First-principles data

With PBEsol on HSE06 geometries, we obtain for a vacancy–H defect pair (V_O–H_i) in corundum (alumina) (charge 0, spin 1/2, about C1 symmetry) (remark: this charge is never the stable one) a total spin population on the Al atoms of 0.49 electrons, a total spin population on the H atoms of 0.22 electrons and a total spin population on the O atoms of 0.29 electrons.
With DD-PBE0 on HSE06 geometries, we obtain for a vacancy–vacancy defect pair (VAl–VN) in wurtzite aluminum nitride [P6_3mc, no. 186] (charge +1, spin 1/2, about C1 symmetry) a total spin population on the Al atoms of 0.01 electrons and a total spin population on the N atoms of 0.99 electrons.